Task: estimate the r2SCAN+SOC result for C₃Lu₇NY (space group Cm, no. 8) (remark: doubtful: it includes the strain energy of another functional's geometry).
Answer: mixing enthalpy with respect to R3̄m Y₈C₃N and R3̄m Lu₈C₃N 2.583 meV/atom